DFT results

Compound & Case & Theory & Remark & Result \\
\hline
a-TiO$_2$ slab with 4.1 surface OH per nm² & reaction [C2H3O2]* + MoO2Cl2 → Cl* + [C2H3O2]MoO2Cl* at a full inhibitor layer of acetic acid (bound by AcOH + OH* → C2H3O2* + H2O; 4.1 per nm²), less one molecule per cell,, 1.46 nm² of surface per supercell & r2SCAN+rVV10 & not checked against measurements; one patch of a glass that a learned potential made & reaction energy before product desorption, relative to the separated reactants -0.54 eV \\
Si$_{30}$C$_{10}$O$_{55}$H$_{30}$ model of organosilicate glass (SiCOH) with a methyl-to-silicon ratio of 1:3 & reaction Si-O + HF → Si-F + H-O of one molecule with one Si-O bond, attack at Si bearing 3 O and 1 C, leaving O attached to 2 Si with a bond angle of 151°, at one 1.63 Å bond selected for a low-energy product & rev-vdW-DF2 on r2SCAN+rVV10 geometries & the same calculation in r2SCAN+rVV10 missed its lab check on reaction energies; the glass is a bond-switching model & ΔE$_{rxn}$ (vs. free molecule + empty glass, negative = favourable) -0.89 eV \\
model SiOCH: methylated a-SiO$_2$, 2.8 Si-CH$_3$ nm⁻², 1.4 OH nm⁻² & reaction O-H* + MoCl5 → O-MoCl4* + HCl, 1.45 nm² of surface per supercell & rev-vdW-DF2//r2SCAN+rVV10 & not checked against measurements; one patch of a glass that a learned potential made; the slab may have a lower form & reaction energy before product desorption, relative to the separated reactants -0.55 eV; ΔE$_r$ for non-interacting reactants going to non-interacting products -0.28 eV; ΔE$_{des}$ (gaseous product) 0.27 eV \\
Mo–Br bond cleavage (MoBr* → Mo* + Br*) on the O-covered (12.1 atoms/nm²) Si termination of tetragonal MoSi$_2$(112) & slab area 1.24 × 10⁻¹⁴ cm² per cell & RPBE//rev-vdW-DF2 & this method puts whole depositions too far uphill; the surface itself rearranges; the layer rearranges into a higher form than its reference, and a lower one may exist; an adsorbed atom has sunk below the surface; the layer has a lower arrangement that the search missed; may include a further rebuilding of the surface & reaction energy E$_{rxn}$, non-interacting separate adsorbates -0.35 eV \\
the reaction SiH2Cl2* → SiHCl2* + H* on Si-terminated Mo3Si(110) & - & r2SCAN+rVV10//rev-vdW-DF2 & not checked against measurements & reaction energy E$_{rxn}$, non-interacting separate adsorbates 0.29 eV \\
bare Ge(100) in the p(2×2) buckled-dimer reconstruction & reaction Ge2H6 → GeH3* + GeH3*, 1.28 nm² of surface per supercell & optB88-vdW//r2SCAN+rVV10 & not checked against measurements; other bonds change too & reaction energy before product desorption, relative to the separated reactants -0.42 eV \\
the reaction Mo(C6H6)(CO)* → Mo(C6H6)* + CO* on Mo(110) & - & r2SCAN+rVV10//rev-vdW-DF2 & this method puts whole depositions too far uphill; close to its periodic image, so may depend on the cell's size & reaction energy E$_{rxn}$, non-interacting separate adsorbates 0.64 eV \\
reaction of surface-bound MoF$_6$ with one hydrogen adatom that leaves MoF$_5$ and HF adsorbed on the Mo/N-terminated (001) face of beta-phase Mo$_2$N & - & rev-vdW-DF2 & this method puts whole depositions too far uphill & reaction energy E$_{rxn}$, non-interacting separate adsorbates -0.84 eV \\
elementary step CHNC(CH3)NC* + O* → CNC(CH3)NC* + OH* on Ni(111) & - & RPBE//rev-vdW-DF2 & not checked against measurements & reaction energy E$_{rxn}$, non-interacting separate adsorbates -0.67 eV \\
clean Ru(10$\bar{1}$0) & reaction H2 → H* + H*, 0.92 nm² of surface per supercell & rev-vdW-DF2//r2SCAN+rVV10 & not checked against measurements; its electronic state is in doubt; r2SCAN+rVV10's magnetism here may be an artefact & reaction energy before product desorption, relative to the separated reactants -1.09 eV \\
loss of one Cl atom from adsorbed SiClF to the surface, forming SiF* and Cl*, on Si-terminated TaSi$_2$(10$\bar{1}$2) & - & r2SCAN+rVV10//rev-vdW-DF2 & not checked against measurements & reaction energy E$_{rxn}$, non-interacting separate adsorbates -0.71 eV \\
a-HfO$_2$ slab with 6.7 surface OH per nm² & reaction [C4H10O3Si]H* + HfCp(NMe2)3 → [C4H10O3Si]Hf(C5H5)(NMe2)2* + HNMe2 (HfCp(NMe2)3 = (cyclopentadienyl)tris(dimethylamido)hafnium) at a full inhibitor layer of butyltrihydroxysilane (bound by Si(nBu)(OH)3 + OH* → SiC4H11O3* + H2O; 4.2 per nm²), 1.19 nm² of surface per supercell & ωB97M-V//r2SCAN+rVV10 & not checked against measurements; one patch of a glass that a learned potential made; the reference layer relaxed to a lower form; the separated products may be too high & ΔE$_r$ for non-interacting reactants going to non-interacting products -0.94 eV \\
surface reaction ScCp2Cl(ads) + AlI$_2$(ads) → ScCp2(ads) + AlClI$_2$(ads) on Al/Sc-terminated Al$_3$Sc(111) & - & rev-vdW-DF2 & this method puts whole depositions too far uphill & reaction energy E$_{rxn}$, non-interacting separate adsorbates -0.01 eV \\
step in which adsorbed CH$_2$CH and adsorbed O react to give adsorbed C$_2$H$_2$ and adsorbed OH on Rh(111) & - & optB88-vdW//rev-vdW-DF2 & not checked against measurements & reaction energy E$_{rxn}$, non-interacting separate adsorbates -0.11 eV \\
H-passivated Si(100)-2×1 with each dimer atom bonded to one H & reaction Si-H* + Ru(dmpd)2 → Si-Ru(dmpd)* + Hdmpd (with further changes of bonds; Ru(dmpd)2 = bis(2,4-dimethylpentadienyl)ruthenium), 1.18 nm² of surface per supercell & r2SCAN+rVV10 & not checked against measurements; other bonds change too & ΔE$_r$ for non-interacting reactants going to non-interacting products -0.08 eV; ΔE$_{des}$ (gaseous product) 0.48 eV \\
the reaction Al(CH2CHCH2)(CH3)* → Al(CH3)* + CH2CHCH2* on Al/Rh-terminated RhAl(110) & - & RPBE//rev-vdW-DF2 & this method puts whole depositions too far uphill & reaction energy E$_{rxn}$, non-interacting separate adsorbates -0.55 eV \\